First-principles data

| Compound | System | Functional | Remark | FM slab spin moment difference, coated minus uncoated [μB per molecule] |
|---|---|---|---|---|
| clean Ni(111) single-crystal surface | ordered monolayer of the carboxylic acid C9H18O2 (R-COOH → RCOO* + ½ H2, R = octyl), 4.81 × 10¹⁴ molecules/cm², 1 per cell | BEEF-vdW on rev-vdW-DF2 geometries | not checked against measurements; uncertain by about 0.2 μB | 0.2 |